Computed values

rhombohedral Ba2Sr3Al9 in R-3m / DFT-r2SCAN / elastic constant (C11) 90.7 GPa / elastic constant (C12) 19.5 GPa / elastic constant (C13) 20.1 GPa / elastic constant (C33) 81.8 GPa / elastic constant (C44) 29.4 GPa / elastic constant (C14) 7.9 GPa
monoclinic Ca3Mo2O7 in Cc / r2SCAN+U / elastic constant (C11) 260 GPa / elastic constant (C12) 102 GPa / elastic constant (C13) 103 GPa / elastic constant (C22) 214 GPa / elastic constant (C23) 140 GPa / elastic constant (C33) 237 GPa
tetragonal Ca4Ag3Ga in P4/mmm / DFT-r2SCAN / elastic constant (C11) 60.8 GPa / elastic constant (C12) 31.0 GPa / elastic constant (C13) 31.4 GPa / elastic constant (C33) 59.4 GPa / elastic constant (C44) 24.3 GPa / elastic constant (C66) 26.8 GPa
triclinic C4H10CaN2O5 in P-1 / r2SCAN+rVV10 / elastic constant (C11) 71.5 GPa / elastic constant (C12) 29.1 GPa / elastic constant (C13) 20.3 GPa / elastic constant (C22) 39.6 GPa / elastic constant (C23) 11.5 GPa / elastic constant (C33) 41.3 GPa